{"formula": "SrPt2Cd4", "sg": "P4_2/mnm", "case": "crystal structure from r2SCAN", "xc": "r2SCAN + SOC + Boltzmann transport with a constant relaxation time", "remark": "the same calculation in r2SCAN missed its lab check on Hall coefficients for a constant mean free path; a component's sign depends on the scattering that is assumed", "weak-field ordinary Hall coefficient at 295 K with the magnetic field along the a axis [×10⁻¹⁰ m³/C]": 0.786, "low-field ordinary Hall coefficient RH at 295 K for B ∥ c [×10⁻¹⁰ m³/C]": 1.72, "orientationally averaged weak-field ordinary Hall coefficient at 295 K [×10⁻¹⁰ m³/C]": 1.10}